rutile MgF2, substitutional Be on the Mg site (Be_Mg); DFT-HSE06; r_min(Be–F), charge state q = +1: 1.56 Å; off-centre displacement of the Be atom at charge +1: 0.40 Å